Computed values

r2SCAN+rVV10 predicts that In8SbAs7 (space group F-43m) has a daylight transmittance at a film thickness of 10 nm of 33 %, a localised surface plasmon Q factor (−ε1/ε2) for 532 nm light of 0.00, a R(532 nm) of 40 % and a difference in reflectivity between polarization directions at a wavelength of 532 nm of 0 points.

DD-r2SCANH gives alphaII-VO5P a calculated energy gap of 4.4 eV.

When KC8 (Fddd) is measured, the formation enthalpy is -32.5 kJ/mol (from graphite and excess metal). r²SCAN predicts that KC8 (space group Fddd) has a heat of formation of -0.1 eV atom⁻¹.

r²SCAN gives the (001) surface of AlMo3O8 (space group P-1) a surface energy of 1.2 J m⁻².

r²SCAN predicts that BaSF (space group P4/nmm) has a net magnetic moment μ of 0.0 μB per atom.

AMSET (r2SCAN's bands fitted to HSE06's, without spin-orbit coupling) gives NaSiB3 (space group Pnma) (temperature: 300, bands: hse06, carriers: electrons, doping: 19) a μe (AMSET, 300 K) of 144 cm²/Vs, an AMSET electron mobility along the second-best axis at 300 K of 138 cm²/Vs, a POP share of the total electron scattering rate at 300 K (pure crystal) of 96 %, an inverse electron lifetime due to polar phonons in the impurity-free crystal at 300 K of 23.2 per ps, an electron mobility at n = 10¹⁹ cm⁻³ and 300 K (AMSET) of 103 cm²/Vs and an electrical conductivity at an electron concentration of 10¹⁹ cm⁻³ and 300 K (AMSET) of 165 S/cm.

r2SCAN+rVV10 gives In6Te11Se4 (space group Cm) a volume of 32 A^3/atom.

r²SCAN predicts that Li3MgCu2Si2 (space group P-4m2) has a volume of 13 A^3/atom.